Simulation summary

1. MgBeTe$_2$ [No. 122], neutral Be vacancy (V$_{Be}$), Be-rich conditions: r²SCAN formation energy 2.77 eV
2. MgCd4Se5 [I-4]: r2SCAN+rVV10 shear modulus 15 GPa, E 41 GPa
3. Gd$_2$Hf$_2$O$_7$ [No. 227]: r²SCAN density 8.91 g/cm^3, E$_{hull}$ (compound itself excluded from the hull) -2 meV/atom, E$_{coh}$ 7.51 eV/atom
4. SnTe [I4/m]: r2SCANh magnetic moment 0.00 μB/atom
5. B$_4$AsP$_3$ [No. 121]: r²SCAN shear modulus 164 GPa, E 368 GPa
6. AsP3 [Pm]: the study of doping limits (r2SCAN+rVV10, against HSE06's band edges) E$_F$ − E$_V$ at the p-type doping limit -0.41 eV, n-type Fermi-level pinning position below the conduction band edge -1.37 eV
7. TaHS$_2$ [No. 160]: r2SCAN+rVV10 density 6.74 g/cm^3, E$_{hull}$ (compound itself excluded from the hull) -105 meV/atom, E$_{coh}$ 5.22 eV/atom
8. Co$_3$NiSi$_4$ [No. 6]: r²SCAN average volume per atom 11.5 Å³/atom
9. rhombohedral CuScO$_2$, neutral O vacancy (V$_{O}$), O-rich conditions: r²SCAN formation energy 5.67 eV
10. Hf$_{10}$SnO$_{21}$ [No. 2]: GGA-PBEsol computed band gap E$_g$ 2.43 eV
11. YFe$_{24}$Ni$_{23}$ [No. 69]: GGA-PBEsol bulk elastic modulus 196 GPa
12. Pt$_4$AgAu [No. 12]: r²SCAN (remark: the magnetic order is undecided) magnetic moment 0.14 μB/atom
13. KGaTe2 [C2/c]: HSE06 computed smallest valence-to-conduction band separation at the same k-point 2.12 eV, computed SOC-corrected band gap 1.89 eV
14. Zr6RuSb2 [P-6]: r²SCAN density 7.45 g/cm^3, E$_{hull}$ (compound itself excluded from the hull) 112 meV/atom, E$_{coh}$ 5.61 eV/atom, DOS at E$_F$ 0.79 per eV per atom
15. LiEuN [No. 131]: r²SCAN bulk elastic modulus 69 GPa
16. Th$_3$PaC$_4$ [No. 123], (111)-oriented surface: r2SCAN+rVV10 electron work function 2.25 eV